When TiIrCu4 intermetallic (#216) (+2.4% (001) biaxial strain, out-of-plane dimension fixed) is calculated with r²SCAN, the DOS within ~0.2 eV of E_F is 0.806 states/eV per atom and the average of the two in-plane principal stresses (tension taken as positive) is 9.669 GPa.
When Sr2AgCd intermetallic (#11) is calculated with r²SCAN, the DOS within ~0.2 eV of E_F is 0.741 states/eV per atom, the VRH shear modulus G is 11.15 GPa, the polycrystalline Young's modulus (Hill) is 29.41 GPa, the ν (Hill average) is 0.319, the v_L (polycrystal) is 2.938 km/s and the shear sound speed (polycrystalline) is 1.514 km/s.
We ran LDA on the cadmium molybdenum nitride CdMoN2 (#186) and found that its DOS within ~0.2 eV of E_F is 0.144 states/eV per atom.
When AuAg2Sn4 intermetallic (#12) (+1.5% equibiaxial strain in (001)) is calculated with HSE06, the DOS within ~0.2 eV of E_F is 0.336 states/eV per atom.
We ran r²SCAN on TiNiAl4 intermetallic (#22) and found that its DOS within ~0.2 eV of E_F is 0.720 states/eV per atom.
We ran GGA-PBEsol on Ir6NiRu intermetallic (#65) (remark: doubtful: the average over energy may be far from the value at the Fermi level itself, and can even change the other way) and found that its DOS within ~0.2 eV of E_F is 1.108 states/eV per atom.
We ran r²SCAN on Rh2Pd7 intermetallic (#69) and found that its DOS within ~0.2 eV of E_F is 0.928 states/eV per atom, its degree of spin polarisation around E_F is -63.95 % and its maximum atom-resolved spin moment is 1.465 μB.
When Hf3PdNi2 intermetallic (#123) is calculated with LDA, the DOS within ~0.2 eV of E_F is 0.992 states/eV per atom.
We ran LAK on the ruthenium platinum phosphide RuPtP (#216) (-0.5% equibiaxial strain in (110)) and found that its DOS within ~0.2 eV of E_F is 0.318 states/eV per atom and its Fermi velocity averaged over the Fermi surface is 9.110 10⁵ m/s.
We ran GGA-PBEsol on Au2CoSn intermetallic (#123) and found that its DOS within ~0.2 eV of E_F is 1.260 states/eV per atom, its Fermi velocity averaged over the Fermi surface is 2.574 10⁵ m/s, its degree of spin polarisation around E_F is -71.20 % and its maximum atom-resolved spin moment is 1.589 μB.
When the hafnium zirconium bismuth arsenide Hf3ZrBi2As2 (#156) is calculated with WC, the DOS within ~0.2 eV of E_F is 0.259 states/eV per atom.
When Ti4Al3 intermetallic (#191) is calculated with r²SCAN, the DOS within ~0.2 eV of E_F is 0.532 states/eV per atom.
When Li3In2 (R-3m) (+1% biaxial strain in the (0001) plane) is calculated with GGA-PBEsol, the DOS within ~0.2 eV of E_F is 0.213 states/eV per atom, the strain energy per atom is 0.844 meV per atom and the average of the two in-plane principal stresses (tension taken as positive) is 0.998 GPa.
We ran MS0 on Cd2SnSiAs4 (#121) and found that its DOS within ~0.2 eV of E_F is 0.056 states/eV per atom.
We ran HSE06 on Ge3S2Te4 (#156) and found that its DOS within ~0.2 eV of E_F is 0.489 states/eV per atom.
When the titanium cobalt nickel germanide TiCoNi2Ge2 (#99) is calculated with GGA-PBEsol, the DOS within ~0.2 eV of E_F is 1.125 states/eV per atom, the degree of spin polarisation around E_F is -25.02 % and the maximum atom-resolved spin moment is 0.985 μB.
We ran HSE06 on CdGeS2 (P4/mmm) and found that its DOS within ~0.2 eV of E_F is 0.026 states/eV per atom.
When V2Ru3Ir3 (R-3m) (+5.4% shear strain between [0001] and [11-20]) is calculated with HSE06 (remark: doubtful: the k-mesh, or the interpolation on it, may be too coarse), the DOS within ~0.2 eV of E_F is 0.606 states/eV per atom.
We ran GGA-PBEsol on ZrIrCo4 intermetallic (#216) and found that its DOS within ~0.2 eV of E_F is 1.267 states/eV per atom, its degree of spin polarisation around E_F is -64.26 %, its VRH shear modulus G is 94.40 GPa, its polycrystalline Young's modulus (Hill) is 249.8 GPa, its elastic tensor component C11 is 351.7 GPa and its elastic tensor component C12 is 177.0 GPa.
We ran HSE06 on CoNi3SiGe (#187) and found that its DOS within ~0.2 eV of E_F is 0.364 states/eV per atom.
We ran GGA-PBEsol on Ti5Co4Pt intermetallic (#123) and found that its DOS within ~0.2 eV of E_F is 1.139 states/eV per atom, its degree of spin polarisation around E_F is 12.48 % and its maximum atom-resolved spin moment is 0.546 μB.
When Zr4BN3 (#221) (at a pressure of 2 GPa) is calculated with HSE06, the DOS within ~0.2 eV of E_F is 0.270 states/eV per atom.
We ran GGA-PBEsol on the magnesium vanadium bromide MgVBr6 (#148) and found that its DOS within ~0.2 eV of E_F is 0.616 states/eV per atom, its degree of spin polarisation around E_F is 99.99 % and its maximum atom-resolved spin moment is 1.205 μB.
When Zr2MnIr2NiAl2 (#115) is calculated with LDA, the DOS within ~0.2 eV of E_F is 0.540 states/eV per atom.